Simulation summary

Compound, Space group, Case, Theory, γ_surf [J/m2]
tetragonal WRe3, "P42/mmc, No. 131", (210)-oriented surface, DFT (r2SCAN), 3.47